Computed values

transition-state theory on rev-vdW-DF2//r²SCAN+rVV10 run on mono-F-terminated Si(100)-(2×1) (one F bonded to each dimer atom), etch step F2(g) → F (on a further Si) + F (on its neighbour Ge and a further Si), with the surface's Ge-Si parted (the first reaction of F2 near the Si-Ge dimer bond of (*Ge)2(*GeF)SiF; Ge in place of three of the site's Si neighbours), 1.18 nm² surface cell (remark: r2SCAN+rVV10 missed its lab check on barriers; another bond may react more easily) finished: log10 of the reaction rate per free site (s⁻¹) from the gas at 1 Torr and 25 °C = 3.9, log10 of the reaction rate per free site (s⁻¹) from the gas at 1 Torr and 250 °C = 3.6, log10 of the reaction rate per free site (s⁻¹) from the gas at 1 Torr and 600 °C = 3.7
transition-state theory on HSE06-D3(BJ)//r²SCAN+rVV10 with a CCSD(T) cluster correction run on a-SiO2 with Si-CH3 species at an areal density of 4.1 nm⁻², etch step (*O)3Si(CH3) + H2O(g) → (*O)3Si(OH) + CH4(g) (H2O replacing CH3), Si site, reactant r(Si-O) = 1.62, 1.64, 1.67 Å and r(Si-C) = 1.85 Å, rupture of the 1.85 Å bond, A_cell = 1.45 nm² (remark: r2SCAN+rVV10 missed its lab check on barriers; may include the release of crowding strain; one patch of a glass that a learned potential made; one site of one small amorphous model) finished: log10 of the reaction rate per free site in s⁻¹ from the gas phase at 1 Torr and 25 °C = -31.3, log10 of the reaction rate per free site in s⁻¹ from the gas phase at 1 Torr and 250 °C = -17.1, log10 of the reaction rate per free site in s⁻¹ from the gas phase at 1 Torr and 600 °C = -9.3, decadic logarithm of the barrier-crossing rate constant in s⁻¹ from the adsorbed state at 25 °C = -26.7, decadic logarithm of the barrier-crossing rate constant in s⁻¹ from the adsorbed state at 250 °C = -10.6, decadic logarithm of the barrier-crossing rate constant in s⁻¹ from the adsorbed state at 600 °C = -2.1